First-principles data

[DFT (r2SCAN)] amorphous InGaZnO4 (cooled at 3 K/ps), Ga atom (bonded to 4 O; 3.47 Å from the defect) at an O vacancy holding one H (charge -1; as H on metal; the missing O was bonded to 2 In and 1 Ga; nearest metals Ga at 1.5 Å, In at 1.8 Å, In at 2.3 Å, Zn at 3.1 Å and Zn at 3.2 Å) (remark: not checked against measurements; a learned potential made the glass; it may ionize in a larger cell; metals trap two of the electrons, and in HSE06 such forms are almost never as stable as charge +1; without the cell's charged background, about 0.2 eV higher per unit of positive charge; with the core hole its sign may differ): initial-state Ga 1s core-level shift (CLS) from the mean Ga binding energy in the defect-free film = -0.52 eV, initial-state ΔBE(Ga 1s) vs. the same atom without the defect = -0.01 eV